DFT results

formula	symmetry	system	theory	remark	result	lab value
trigonal BaCa2MgSi2O8	P-3, #147	Sb at the Si position (Sb_Si), site fraction 1/6	DFT-PBEsol	-	ΔE_sub 6.8 eV	-
cubic Ti6Ga2O	Fm-3m, #225	-	MACE-MPA-0 (machine-learned potential)	-	minimum optical phonon frequency ω_min at the Γ point (imaginary modes negative) 100.1 cm-1	-
NbV4Fe5	P4/mmm	(110) surface, 5.9 Å film	DFT-PBEsol	-	surface energy γ 2.8 J m-2	-
ilmenite-type sodium manganese trichloride	-	-	DFT (LDA)	doubtful	direction-averaged hole mass m_h (harmonic mean) 3.853 mₑ	-
tetragonal HfMoWO9	P4mm, #99	-	DFT-r2SCAN	doubtful: two programs disagree under PBEsol	magnetic moment per atom 0.2 μB per atom	-
monoclinic CdHg4S2Se3	Cm, #8	-	AK13	-	m_e* 0.07 mₑ	-
TaWMo4Al2	R-3m	Zr substituting for Ta, 1 in 4	MS-PBEl	-	DOS near E_F (about ±0.4 eV) 0.954 states/eV per atom	-
tungsten	-	Pd substitutional (Pd_W), site fraction 1/32	DFT-r2SCAN	doubtful	ΔE_sub 1.5 eV	-
orthorhombic La3ScH4I8	Imm2, #44	-	rVV10	-	m_e* 1.00 mₑ	-
MAX-phase Ti2GaN	-	-	DFT-r2SCAN	-	length of lattice vector a 2.997 Å; lattice parameter c 13.26 Å	a = 3, c = 13.3 Å
ilmenite-type cadmium metagermanate	-	-	SCAN	-	computed E_gap 2.2 eV	-
hexagonal Al3AsSb2	P63mc, #186	neutral Al-on-As antisite (Al_As), 48-atom cell, chemical potentials of the pure elements	MACE-MPA-0 (machine-learned potential)	-	E_form 2.1 eV	-